First-principles data

formula & space group & system & theory & remark & distance from the Ti atom to its nearest neighbour, Se (charge -2) [Å] \\
\hline
As$_2$Se$_3$ & No. 12 & Ti interstitial (Ti$_{\mathrm{i}}$) & DD-RSH-CAM & this charge state isn't settled & 2.33 \\